Calculated properties

Calculations on the etch step (*O)2Si(CH3)2 + HF(g) + HF(g) → (*O)SiF(CH3)2 + *OH + HF(g) (HF breaking the Si-O back bond, with a second HF as the proton's relay) on amorphous SiO₂ with 4.1 × 10¹⁴ Si-CH₃ groups/cm² (central Si with r(Si–O) = 1.64, 1.65 Å and r(Si–C) = 1.84, 1.85 Å before reaction, scissile bond 1.65 Å, A_cell = 1.45 nm²) with transition-state theory on HSE06-D3(BJ)//r²SCAN+rVV10 with a CCSD(T) cluster correction (remark: r2SCAN+rVV10 missed its lab check on barriers; may include the release of crowding strain; one patch of a glass that a learned potential made; one site of one small amorphous model) yield a log10 of the elementary-step rate constant in s⁻¹ from the adsorbed state at T = 25 °C of -8.3, a log10 of the elementary-step rate constant in s⁻¹ from the adsorbed state at T = 250 °C of 0.1 and a log10 of the elementary-step rate constant in s⁻¹ from the adsorbed state at T = 600 °C of 4.5.

Calculations on the reaction Si3H8(g) → SiH(SiH3)2* + H* (dissociative adsorption; SiH(SiH3)2 goes to the Ge atom and H to the Si atom) at the two atoms of one dimer (bare Si and bare Ge) on otherwise H-covered Si(001)-2×1 (2.36 nm² cell) with transition-state theory on ωB97M-V//r²SCAN+rVV10 (remark: r2SCAN+rVV10 missed its lab check on barriers) yield a log10 k_ads→TS (k in s⁻¹) at 800 °C of 10.2 and a log10 k_ads→TS (k in s⁻¹) at 1000 °C of 10.6.